Simulation summary

Ru on B's site in free-standing monolayer h-BN by rev-vdW-DF2 (remark: the conduction band edge is a weakly bound state; such values missed their lab check) → (1+/0) level's depth below the conduction band minimum 4.31 eV, (0/1−) level's depth below the conduction band minimum 1.18 eV
dehydroxylated α-quartz SiO$_{2}$(0001) with a siloxane-bridge termination, band of the antisymmetric Si-O stretch of O bonded to two Si (one mode per cell) at the reacting site after the step SiMe3(NMe2) → SiMe3* + NMe2*, simulation cell of 1.4 nm² by rev-vdW-DF2 (remark: such values missed their lab check in r2SCAN+rVV10; the product may have lower forms) → ω$_{harm}$ 1056 cm⁻¹
Al4Sb3As (P-43m), interstitial O, an ordered alloy by DD-RSH-CAM → nearest-neighbour O–Al distance, charge state +1 1.79 Å, nearest-neighbour O–Al distance, charge state 0 1.76 Å, nearest-neighbour O–Al distance, charge state -2 1.83 Å
bare (110) face of InAs, Cl atom (in Cl3Hf; bonded to Hf; Cl-Hf 2.33 Å; one of 2 alike) of the adsorbed product of the step HfCl4 → HfCl3* + Cl*, surface concentration Γ = 0.64 nm⁻² by PBEsol ΔSCF on r²SCAN+rVV10 geometries (remark: not checked against measurements; the product may have lower forms) → Cl 2p3/2 XPS chemical shift referenced to the Cl atom bonded to Hf in the free HfCl$_{4}$ molecule -1.57 eV